Simulation summary

compound & symmetry & system & method & result & expt. \\
\hline
LaZrPd$_2$Ge$_2$ & P$\bar{3}$m1, #164 & - & r2SCAN meta-GGA & lowest optical phonon at the zone centre (negative if imaginary) -32.85 cm⁻¹ & - \\
LiBaAs & P6$_3$/mmc, #194 & - & PET-MAD-S 1.6 (machine-learned potential) & lowest optical phonon at the zone centre (negative if imaginary) 63.66 cm⁻¹; mean lattice thermal conductivity at 300 K 2.626 W/(m K); lattice thermal conductivity across the c axis at 300 K 2.560 W/(m K); lattice thermal conductivity along the c axis at 300 K 2.757 W/(m K); mean lattice thermal conductivity at 300 K with a single isotope of each element 2.652 W/(m K) & - \\
BeHg$_6$Se$_5$Te$_2$ & R3m, #160 & - & r2SCAN meta-GGA & lowest optical phonon at the zone centre (negative if imaginary) 13.05 cm⁻¹ & - \\
anti-ThCr2Si2-type La$_2$BiO$_2$ & - & - & HSE06 hybrid DFT & lowest optical phonon at the zone centre (negative if imaginary) 56.61 cm⁻¹ & - \\
BN & Fmm2 & +1.5% shear strain between [100] and [010] & rVV10 & lowest optical phonon at the zone centre (negative if imaginary) 748.9 cm⁻¹ & - \\
ZrRuNiSi$_2$ & I$\bar{4}$m2, #119 & - & SevenNet-0 (machine-learned potential) & lowest optical phonon at the zone centre (negative if imaginary) 114.5 cm⁻¹ & - \\
AgAl$_4$ & R$\bar{3}$m, #166 & - & HSE06 hybrid DFT & lowest optical phonon at the zone centre (negative if imaginary) 72.84 cm⁻¹ & - \\
ScBiO$_4$ & Cmmm, #65 & - & GGA-PBEsol & lowest optical phonon at the zone centre (negative if imaginary) 91.73 cm⁻¹; mean lattice thermal conductivity at 300 K 19.70 W/(m K); mean lattice thermal conductivity at 300 K with a single isotope of each element 19.71 W/(m K) & - \\
chalcopyrite AgGaSe2 & I-42d & +1.6% uniaxial strain along [110] & PET-OMAD-S+D3(BJ) (machine-learned potential) & lowest optical phonon at the zone centre (negative if imaginary) 13.32 cm⁻¹ & - \\
WMo3Se8 & P-6m2 & +1.5% uniaxial strain along [11-20], other dimensions held & rVV10 & lowest optical phonon at the zone centre (negative if imaginary) 14.74 cm⁻¹ & - \\
Ca$_2$SiO$_4$ & Fddd, #70 & - & r2SCAN meta-GGA & lowest optical phonon at the zone centre (negative if imaginary) 113.5 cm⁻¹; mean electronic relative permittivity 2.937; long-wavelength refractive index (mean over directions) 1.714 & Ca2SiO4 (β (larnite), P21/c): refractive index = 1.715 (at 589 nm) \\
Mn$_2$PtGe & P4/mmm, #123 & -1.2% uniaxial strain parallel to [100] & SevenNet-0 (machine-learned potential) & lowest optical phonon at the zone centre (negative if imaginary) -68.37 cm⁻¹ & - \\
Cd$_2$Zn$_2$S$_3$Se & P3m1, #156 & - & r2SCAN meta-GGA & lowest optical phonon at the zone centre (negative if imaginary) 28.42 cm⁻¹; mean lattice thermal conductivity at 300 K 4.396 W/(m K); lattice thermal conductivity across the c axis at 300 K 4.895 W/(m K); mean lattice thermal conductivity at 300 K with a single isotope of each element 4.495 W/(m K) & - \\
TaTi2SiC4 & P3m1 & - & GGA-PBEsol & lowest optical phonon at the zone centre (negative if imaginary) 74.85 cm⁻¹ & - \\
PdAl$_2$ & Fm$\bar{3}$m, #225 & under +2.25% shear between [110] and [001] & HSE12 & lowest optical phonon at the zone centre (negative if imaginary) 233.0 cm⁻¹ & - \\
CoPt$_2$Ni$_2$ & I4mm, #107 & - & SevenNet-l3i5 (machine-learned potential) & lowest optical phonon at the zone centre (negative if imaginary) 71.34 cm⁻¹ & - \\